DFT results

r2SCAN+rVV10 predicts that the reaction Si2H6(g) → SiH3* + SiH3* (dissociative adsorption; SiH3 goes to the Sb atom and SiH3 to the Al atom) at two bonded surface atoms (bare Al and bare Sb) on unpassivated clean AlSb(110) surface (A = 1.61 nm² per surface cell) (remark: not checked against measurements) has an adsorption energy of the reactant before it reacts (negative values mean binding) of -0.67 eV and an energy change on going from the separated reactants to the product of -0.85 eV.
ωB97M-V//r2SCAN+rVV10 predicts that the ligand transfer F* + Sn(acac)2 → acac* + SnF(acac), which hands acac to a top Zn atom (originally bonded to 5 F) on (110) ZnF2 (surface area of 1.65 nm² per cell) (remark: not checked against measurements) has a ΔE_ads before reaction (negative if bound) of -2.26 eV and an overall reaction energy, separated reactants to separated products of -0.69 eV.